Crystal  Symmetry  Method  V/N [Å3/atom]
Cu2CdPbTe4  Fmm2, No. 42  GGA-PBEsol  30.4
Mg2HfGa5  I4/mmm  r2SCAN meta-GGA  17.3
CaAgAuGeS2Se2  C2, No. 5  PET-MAD-S 1.6 (machine-learned potential)  24.5
Mo4CP  I422, No. 97  r2SCAN+rVV10  12.9